First-principles data

- gaseous HfCl3(OAc)⁺, doublet, cation of: (acetato)trichlorohafnium: ωB97X-D3(BJ) largest Cl-Hf-O angle 134 degrees, O-Hf-O angle 63 degrees